- H interstitial in amorphous In-Hf-O (In:Hf = 5:1): HSE06 (relaxed in HSE06) (remark: a learned potential made the glass; probably too shallow; leaves out levels buried in the valence band) standard deviation over sites of the occupied Kohn-Sham level of H, charge -1 0.17 eV
- interstitial H in a non-crystalline In-Sn-Zn mixed oxide (In:Sn:Zn = 1:1:1 by moles of metal): HISS (remark: a learned potential made the glass; leaves out levels buried in the valence band) standard deviation over sites of the occupied Kohn-Sham level of H, charge -1 0.24 eV